Simulation summary

RuAl(110)/Pca2_1-Hf0.5Zr0.5O2(001)/RuAl(110) heterostructure under short-circuit boundary conditions, 8 cation planes thick, ordered alloy, CsCl-type RuAl strained to fit the film, abrupt single-domain model, polarization counted from cubic fluorite, with 1/2 O removed and 1/2 F added for each outermost cation at its top interface, polarized toward the top interface, planes counted from the interface that the polarization points away from by r2SCAN+rVV10 (remark: not checked against measurements) => LDOS at E_F (cation plane 1) 0.065 per eV per cation, LDOS at E_F (cation plane 2) 0.0031 per eV per cation, LDOS at E_F (cation plane 3) 0.00024 per eV per cation, LDOS at E_F (cation plane 4) 1.7e-05 per eV per cation, LDOS at E_F (cation plane 5) 3.4e-05 per eV per cation, LDOS at E_F (cation plane 6) 0.00042 per eV per cation